Simulation summary

ordered Zn0.25Cd0.75Te0.75S0.25 (Cm, monoclinic)
functional: r²SCAN
remark: doubtful
static dielectric constant: 11

ordered CaSi0.5Ge1.5O5 (P-1, triclinic)
functional: GGA-PBEsol
mean electronic relative permittivity: 3.779
long-wavelength refractive index (mean over directions): 1.944